Simulation summary

DFT (r2SCAN) gives MgCuAl (Pnma) (wavelength: 633, thickness: 10) an average 700–1350 nm optical absorption per particle volume for a small spherical nanoparticle in water of 2.7 μm² per μm³ and a mean interband contribution to Im ε between 800 and 2500 nm of 57.3.

r2SCAN+rVV10 predicts that In4Sn (No. 156) has an average 700–1350 nm optical absorption per particle volume for a small spherical nanoparticle in water of 0.8 μm² per μm³ and an average 400–700 nm optical absorption per particle volume for a small spherical nanoparticle in water of 3.1 μm² per μm³.

DFT (r2SCAN) gives LuPd2Si2 (No. 139) an average 700–1350 nm optical absorption per particle volume for a small spherical nanoparticle in water of 5.5 μm² per μm³ and an average 400–700 nm optical absorption per particle volume for a small spherical nanoparticle in water of 26.1 μm² per μm³.

DFT (r2SCAN) gives KAs8 (No. 164) an average 700–1350 nm optical absorption per particle volume for a small spherical nanoparticle in water of 4.7 μm² per μm³ and an average 400–700 nm optical absorption per particle volume for a small spherical nanoparticle in water of 11.7 μm² per μm³.